{"compound": "Hf4SrN6", "space_group": "Cmcm, orthorhombic", "method": "r2SCAN", "energy spacing of the two uppermost valence bands [eV]": 0.00}
{"compound": "CaSr5Br12", "space_group": "C2/m, monoclinic", "method": "r2SCAN+rVV10", "formation energy from the elements [eV atom⁻¹]": -2.4}
{"compound": "Rh2Ir9Pt", "space_group": "P4/mmm", "method": "r2SCAN", "volume-normalized absorption cross section of a small nanosphere in water (400–700 nm) [μm²/μm³]": 6.8, "volume-normalized absorption cross section of a small nanosphere in water (700–1350 nm) [μm²/μm³]": 1.8}
{"compound": "Sc2Ru5B2As", "space_group": "P4/mbm", "method": "r2SCAN", "volume [Å³/atom]": 13}
{"compound": "LaGeS3", "space_group": "P21/c, monoclinic", "method": "r2SCAN", "hull distance [meV per atom]": 21, "E_coh per atom [eV atom⁻¹]": 4.79, "density ρ [g/cm³]": 4.24}
{"compound": "Sr8Rh3TaO16", "space_group": "I-4", "method": "r2SCAN", "transport spin polarization [%]": -74}
{"compound": "PuLa2O6", "space_group": "Immm, orthorhombic", "method": "r2SCAN+U", "formation energy from the elements [eV atom⁻¹]": -3.3}
{"compound": "Li2PaPuSe4", "space_group": "P2/m", "method": "r2SCAN", "net magnetization [T]": 0.42, "spin polarization at EF [%]": 100}